{"compound": "Hf3GaN2", "space_group": "Immm", "method": "HSE06", "lowest ω_opt(Γ) (< 0 if imaginary) [cm^-1]": -48.41}
{"compound": "AgYSe2", "space_group": "P-421m", "method": "LDA", "formation energy from the elements [eV/atom]": -1.23}
{"compound": "ordered Ti4Zn0.5Cd0.5", "space_group": "Cmmm", "method": "HSE06", "computed bandgap [eV]": 0.00}
{"compound": "In3AlSb4", "space_group": "R3m", "method": "r2SCAN", "lowest ω_opt(Γ) (< 0 if imaginary) [cm^-1]": 30.36, "direction-averaged lattice contribution to the thermal conductivity at 300 K [W m⁻¹ K⁻¹]": 11.76, "κL perpendicular to c at 300 K [W m⁻¹ K⁻¹]": 13.12, "mean κ_lat of the monoisotopic crystal at T = 300 K [W m⁻¹ K⁻¹]": 11.85}
{"compound": "ordered TaSb0.25As1.75", "space_group": "P1", "method": "r2SCAN", "mass density [g/cm^3]": 10.15, "nearest-neighbor distance averaged over all atoms [Å]": 2.630, "unit-cell parameter a [Å]": 5.046, "b [Å]": 6.890, "lattice parameter c [Å]": 7.127, "As–neighbour distance averaged over the 5 closest atoms [Å]": 2.713}
{"compound": "NbHfCS", "space_group": "P-6m2", "method": "PET-MAD-S 1.6 (machine-learned potential)", "formation energy from the elements [eV/atom]": -1.27}
{"compound": "Ca2AsPS6", "space_group": "R3", "method": "HSE06+D3", "unit-cell parameter a [Å]": 6.567, "lattice parameter c [Å]": 20.15, "mass density [g/cm^3]": 2.505, "nearest-neighbor distance averaged over all atoms [Å]": 2.238, "shortest Ca nearest-neighbour distance [Å]": 2.829, "longest Ca–X distance (X = first-shell neighbor) [Å]": 2.909}
{"compound": "Zn2SrF6", "space_group": "C2/m", "method": "SevenNet-0+D3(BJ) (machine-learned potential)", "atomic volume [Å³/atom]": 15.0}